DFT results

## Ru, (10-10) surface plane, thickness t = 7.0 Å
GGA-PBE results
density of states within about 0.2 eV of the Fermi level: 1.462 states/eV per atom

## RuCuAl2 in P4/mmm, (110) surface plane, thickness t = 6.5 Å
DFT-LDA results
density of states within about 0.2 eV of the Fermi level: 0.433 states/eV per atom

## Li, film with its surfaces parallel to the (110) planes, approximately 10 Å thick, with Na on the outermost Li sites
GGA-PBE results
density of states within about 0.2 eV of the Fermi level: 0.487 states/eV per atom

## Al2Cd in I4/mmm
GGA-PBE results
density of states within about 0.2 eV of the Fermi level: 0.376 states/eV per atom
mean Fermi velocity: 13.48 10⁵ m/s

## costibite CoSbS in Pmn21, (010) surface plane, thickness t = 9.7 Å
GGA-PBEsol results
remark: doubtful
density of states within about 0.2 eV of the Fermi level: 0.309 states/eV per atom

## Zr2NbCN2 in Imm2
optB88-vdW results
density of states within about 0.2 eV of the Fermi level: 0.330 states/eV per atom

## Ni2B in I4/mcm, (100) surface plane, thickness t = 7.4 Å
GGA-PBEsol results
density of states within about 0.2 eV of the Fermi level: 0.707 states/eV per atom

## NaCl-type LuBi, (001) surface plane, thickness t = 6.1 Å
DFT-LDA results
remark: doubtful
density of states within about 0.2 eV of the Fermi level: 0.134 states/eV per atom

## Ir2P, film with its surfaces parallel to the (111) planes, approximately 10 Å thick, with Co on the outermost Ir sites
r²SCAN results
density of states within about 0.2 eV of the Fermi level: 0.583 states/eV per atom
spin polarisation near the Fermi level: -50.85 %
largest spin moment on one atom: 1.658 μB

## NiFe in P-6m2, (11-20) surface plane, thickness t = 8.6 Å
GGA-PBEsol results
density of states within about 0.2 eV of the Fermi level: 1.044 states/eV per atom
spin polarisation near the Fermi level: -56.00 %
largest spin moment on one atom: 2.944 μB

## Y2Pd2Pb in P4/mbm, (100) surface plane, thickness t = 11.6 Å
GGA-PBEsol results
remark: doubtful
density of states within about 0.2 eV of the Fermi level: 0.530 states/eV per atom

## HfTiC2 in P4/mmm, (110) surface plane, thickness t = 6.7 Å
rev-vdW-DF2 results
density of states within about 0.2 eV of the Fermi level: 0.244 states/eV per atom

## FeRu in Fd-3m, (001) surface, 7.3 Å film
optB88-vdW results
remark: not the ground state; doubtful
density of states within about 0.2 eV of the Fermi level: 1.496 states/eV per atom

## TaSi in P63/mmc
DFT-LDA results
density of states within about 0.2 eV of the Fermi level: 0.815 states/eV per atom

## NiSi in Pmmn, (010) surface plane, thickness t = 11.4 Å
r²SCAN+rVV10 results
density of states within about 0.2 eV of the Fermi level: 0.345 states/eV per atom

## IrCuAl4 in I422
vdW-DF-cx results
density of states within about 0.2 eV of the Fermi level: 0.383 states/eV per atom

## TaMoCN in P3m1
GGA-PBEsol results
density of states within about 0.2 eV of the Fermi level: 0.260 states/eV per atom

## V2RhCoGe2 in Pmn21, (100) surface plane, thickness t = 7.4 Å
r²SCAN results
density of states within about 0.2 eV of the Fermi level: 0.869 states/eV per atom

## GaBSb2 in R3m
GGA-PBEsol results
density of states within about 0.2 eV of the Fermi level: 0.069 states/eV per atom

## orthorhombic SrRuO3, (001) surface plane, thickness t = 11.2 Å
r²SCAN results
density of states within about 0.2 eV of the Fermi level: 0.247 states/eV per atom
spin polarisation near the Fermi level: -98.77 %

## HfTiNbN3 in Imm2, (010) surface plane, thickness t = 6.5 Å
GGA-PBEsol results
remark: doubtful
density of states within about 0.2 eV of the Fermi level: 0.369 states/eV per atom

## Sn, film with its surfaces parallel to the (100) planes, thickness ≈ 12 Å
PBE+SOC results
remark: doubtful: the k-mesh, or the interpolation on it, may be too coarse
density of states within about 0.2 eV of the Fermi level: 0.454 states/eV per atom

## NbVCO in R3m
GGA-PBEsol results
density of states within about 0.2 eV of the Fermi level: 0.430 states/eV per atom
mean Fermi velocity: 4.578 10⁵ m/s

## Th2Cu in I4/mcm, (101) surface plane, thickness t = 4.4 Å
r²SCAN results
density of states within about 0.2 eV of the Fermi level: 1.051 states/eV per atom